Computed values

Q: What does DFT (LDA) give for CdPt5Co4 (#123) (at the lattice parameters of Co4Pt5Zn) (remark: doubtful)?
A: The E_MAE (easy axis > 0) is 0.165 meV/atom and the volumetric magnetocrystalline anisotropy Kmc (positive for easy axis, negative for easy plane) is 2.070 MJ/m³.

Task: estimate the DFT (LDA) result for ordered Hf0.5Zr0.5Fe2 (#216) (remark: doubtful).
Answer: E_MAE (easy axis > 0) 0.000 meV/atom, volumetric magnetocrystalline anisotropy Kmc (positive for easy axis, negative for easy plane) 0.000 MJ/m³ and orbital moment of the most magnetic element 0.060 μB

Q: What does rVV10 give for CoRh5 (#164) (ε_biax = -0.5% in the (0001) plane) (remark: doubtful: differences from other cells or methods may come from unequal k-meshes, smearings or other settings)?
A: The E_MAE (easy axis > 0) is 0.025 meV/atom and the volumetric magnetocrystalline anisotropy Kmc (positive for easy axis, negative for easy plane) is 0.284 MJ/m³.

Q: What does rVV10 give for Ni4Rh (#139) ((001)-plane biaxial strain: +2%, cell clamped out of plane) (remark: doubtful: the k-mesh, or the interpolation on it, may be too coarse)?
A: The E_MAE (easy axis > 0) is 0.092 meV/atom and the volumetric magnetocrystalline anisotropy Kmc (positive for easy axis, negative for easy plane) is 1.187 MJ/m³.

Task: estimate the DFT (PBEsol) result for AlCoIrMn (#129) (+1.6% [001] uniaxial strain) (remark: doubtful).
Answer: E_MAE (easy axis > 0) 0.352 meV/atom and volumetric magnetocrystalline anisotropy Kmc (positive for easy axis, negative for easy plane) 4.498 MJ/m³

Q: What does DFT (PBEsol) give for PtCo5 (P-62m) (remark: doubtful)?
A: The E_MAE (easy axis > 0) is 0.037 meV/atom and the volumetric magnetocrystalline anisotropy Kmc (positive for easy axis, negative for easy plane) is 0.526 MJ/m³.

Q: What does DFT (PBEsol) give for VCrPt6 (P4/mmm) (remark: doubtful)?
A: The E_MAE (easy axis > 0) is -0.029 meV/atom.

Task: estimate the DFT (PBEsol) result for FePt4Zn (P4/mmm) (-3% biaxial strain in the (001) plane) (remark: doubtful).
Answer: E_MAE (easy axis > 0) 0.773 meV/atom and volumetric magnetocrystalline anisotropy Kmc (positive for easy axis, negative for easy plane) 8.987 MJ/m³

Q: What does DFT (PBEsol) give for Ga2CuAu4Mn (#123) (remark: not the ground state; doubtful)?
A: The E_MAE (easy axis > 0) is 0.049 meV/atom and the volumetric magnetocrystalline anisotropy Kmc (positive for easy axis, negative for easy plane) is 0.504 MJ/m³.

Task: estimate the DFT (PBEsol) result for CuPt5Co4 (#123) ((001)-plane biaxial strain: +3%, cell clamped out of plane) (remark: doubtful).
Answer: E_MAE (easy axis > 0) 0.160 meV/atom and volumetric magnetocrystalline anisotropy Kmc (positive for easy axis, negative for easy plane) 1.863 MJ/m³

Q: What does DFT (LDA) give for AlNiAuMn (#47) (remark: not the ground state)?
A: The E_MAE (easy axis > 0) is -0.077 meV/atom, the volumetric magnetocrystalline anisotropy Kmc (positive for easy axis, negative for easy plane) is -0.957 MJ/m³, the orbital moment of the most magnetic element is 0.022 μB, the Poisson's ratio from the Hill-averaged bulk and shear moduli is 0.325, the isotropic aggregate VP is 5.114 km/s and the vt (polycrystal) is 2.606 km/s.

Task: estimate the DFT (LDA) result for PtCo (#164) (ε_biax = +1% in the (0001) plane) (remark: doubtful).
Answer: E_MAE (easy axis > 0) -0.013 meV/atom and volumetric magnetocrystalline anisotropy Kmc (positive for easy axis, negative for easy plane) -0.153 MJ/m³
Experimentally, unstrained PtCo (phase not stated) has a magnetic anisotropy constant of 4.9 MJ/m³ (K1).

Task: estimate the DFT (LDA) result for HfMnCoPt (Pmmm).
Answer: E_MAE (easy axis > 0) 0.053 meV/atom, volumetric magnetocrystalline anisotropy Kmc (positive for easy axis, negative for easy plane) 0.621 MJ/m³, orbital moment of the most magnetic element 0.008 μB, Poisson's ratio from the Hill-averaged bulk and shear moduli 0.309, isotropic aggregate VP 4.415 km/s and vt (polycrystal) 2.321 km/s

Task: estimate the DFT (PBEsol) result for AgRu2Co (#123) (remark: doubtful).
Answer: E_MAE (easy axis > 0) -0.033 meV/atom and volumetric magnetocrystalline anisotropy Kmc (positive for easy axis, negative for easy plane) -0.398 MJ/m³

Task: estimate the DFT (LDA) result for Ir7Cr (#225) (ε_biax = -1.5% in the (111) plane) (remark: doubtful).
Answer: E_MAE (easy axis > 0) 0.009 meV/atom

Q: What does DFT (PBEsol) give for PtNi2 (P-3m1) (remark: doubtful)?
A: The E_MAE (easy axis > 0) is 0.204 meV/atom and the volumetric magnetocrystalline anisotropy Kmc (positive for easy axis, negative for easy plane) is 2.665 MJ/m³.

Task: estimate the DFT (PBEsol) result for LuCo2As2 (I4/mmm) (remark: doubtful).
Answer: E_MAE (easy axis > 0) 0.109 meV/atom

Task: estimate the DFT (LDA) result for GaCo2Ir2Mn2Si (#115) (remark: doubtful).
Answer: E_MAE (easy axis > 0) -0.017 meV/atom

Task: estimate the DFT (PBEsol) result for AlGaIr4Fe2 (#123) (remark: doubtful).
Answer: E_MAE (easy axis > 0) -0.017 meV/atom and volumetric magnetocrystalline anisotropy Kmc (positive for easy axis, negative for easy plane) -0.199 MJ/m³

Q: What does DFT (PBEsol) give for NiCo5Al2 (#139) (remark: doubtful)?
A: The E_MAE (easy axis > 0) is -0.055 meV/atom and the volumetric magnetocrystalline anisotropy Kmc (positive for easy axis, negative for easy plane) is -0.798 MJ/m³.

Q: What does DFT (LDA) give for CoNi4 (I4/mmm) (remark: doubtful)?
A: The E_MAE (easy axis > 0) is -0.008 meV/atom and the volumetric magnetocrystalline anisotropy Kmc (positive for easy axis, negative for easy plane) is -0.124 MJ/m³.
Experimentally, Co0.2Ni0.8 (alloy, Fm-3m) has a magnetic anisotropy constant of -0.0004 MJ/m³ (293 K, K1; composition in %).

Task: estimate the DFT (PBEsol) result for MnCuS2 (R-3m) (remark: doubtful).
Answer: E_MAE (easy axis > 0) -0.104 meV/atom and volumetric magnetocrystalline anisotropy Kmc (positive for easy axis, negative for easy plane) -1.066 MJ/m³

Task: estimate the DFT (PBEsol) result for Nb2FeIr (P4/mmm) (on the lattice of Hf2FeIr) (remark: doubtful).
Answer: E_MAE (easy axis > 0) 0.080 meV/atom and volumetric magnetocrystalline anisotropy Kmc (positive for easy axis, negative for easy plane) 0.796 MJ/m³

Q: What does DFT (LDA) give for CoPt2Cu3 (Pmmm) (+1% biaxial strain in the (001) plane) (remark: doubtful)?
A: The E_MAE (easy axis > 0) is 0.080 meV/atom and the volumetric magnetocrystalline anisotropy Kmc (positive for easy axis, negative for easy plane) is 1.039 MJ/m³.

Task: estimate the SOGGA result for CoTa (#221) (ε_biax = -3% in the (001) plane) (remark: not the ground state; doubtful).
Answer: E_MAE (easy axis > 0) 0.442 meV/atom and volumetric magnetocrystalline anisotropy Kmc (positive for easy axis, negative for easy plane) 5.103 MJ/m³

Task: estimate the DFT (PBEsol) result for Au2MnSc (#123) (at the lattice parameters of ScMnPt2) (remark: doubtful).
Answer: E_MAE (easy axis > 0) -0.074 meV/atom and volumetric magnetocrystalline anisotropy Kmc (positive for easy axis, negative for easy plane) -0.768 MJ/m³

Q: What does DFT (LDA) give for NiCoFeV (#47) (remark: doubtful)?
A: The E_MAE (easy axis > 0) is -0.002 meV/atom and the volumetric magnetocrystalline anisotropy Kmc (positive for easy axis, negative for easy plane) is -0.037 MJ/m³.

Q: What does rVV10 give for Fe2CrCSn (#123) (ε_biax = -1% in the (001) plane) (remark: doubtful)?
A: The E_MAE (easy axis > 0) is 0.126 meV/atom, the volumetric magnetocrystalline anisotropy Kmc (positive for easy axis, negative for easy plane) is 1.700 MJ/m³, the orbital moment of the most magnetic element is 0.014 μB, the strain energy is 2.937 meV/atom and the avg. in-plane stress (+ = tension) is -3.287 GPa.

Q: What does WC give for CoRu2Au (P4/mmm) (remark: doubtful)?
A: The E_MAE (easy axis > 0) is -0.023 meV/atom.

Q: What does DFT (PBEsol) give for CoAg (R-3m) (at 4 GPa) (remark: doubtful)?
A: The E_MAE (easy axis > 0) is -0.096 meV/atom and the volumetric magnetocrystalline anisotropy Kmc (positive for easy axis, negative for easy plane) is -1.150 MJ/m³.

Q: What does DFT (PBEsol) give for Fe2WCSn (#123) (ε_biax = +2% in the (001) plane) (remark: doubtful)?
A: The E_MAE (easy axis > 0) is 0.291 meV/atom and the volumetric magnetocrystalline anisotropy Kmc (positive for easy axis, negative for easy plane) is 3.563 MJ/m³.

Task: estimate the DFT (PBEsol) result for LiNi3 (#25).
Answer: E_MAE (easy axis > 0) -0.002 meV/atom, volumetric magnetocrystalline anisotropy Kmc (positive for easy axis, negative for easy plane) -0.032 MJ/m³, orbital moment of the most magnetic element 0.035 μB, Poisson's ratio from the Hill-averaged bulk and shear moduli 0.313, isotropic aggregate VP 5.685 km/s and vt (polycrystal) 2.964 km/s